First-principles data

Crystal  Symmetry  System  Functional  Result
TiNb2Mo (110) surface  Fm-3m  6.8 Å thick  DFT (r2SCAN)  workfunction 4.58 eV
TaW6  R-3  -  DFT (r2SCAN)  a-axis lattice constant 11.91 angstrom; unit cell dimension c 2.769 angstrom; mass density 18.80 g/cm^3; mean nearest-neighbor separation 2.742 angstrom; shortest nearest-neighbor distance 2.737 angstrom
Zr2AuAg  I4/mmm  -  r2SCAN+D3(BJ)+SOC  N(E) within ~0.4 eV of EF 0.913 states/eV per atom
Y2Rh3PdIn2  P3m1  neutral Pd-on-Y antisite (next to 6 In, 1 Pd and 7 Rh), 32-atom cell  DFT (r2SCAN)  mean outward relaxation of the nearest neighbours around the defect -0.061 angstrom; maximum change in position of a host atom 0.163 angstrom
InGa3N2Sb2  Cm  -  hybrid DFT (HSE06)  N(E) within ~0.2 eV of EF 0.104 states/eV per atom
ordered Zr0.5Ti1.5Mn  P4/mmm  Fe_{Mn}, substitution level 1/8  MACE-MPA-0 (machine-learned potential)  energy of substitution -0.20 eV
Si7Ge4Sn3  Cm  V_{Sn}^× (next to 3 Si and 1 Sn), supercell of 42 atoms  DFT (PBEsol)  theoretical occupied-unoccupied gap 0.000 eV
TiRu3Al2  P4/mmm  Al_{Ti}^×, supercell of 24 atoms  rMS-RPBEl  N(E) within ~0.4 eV of EF 0.663 states/eV per atom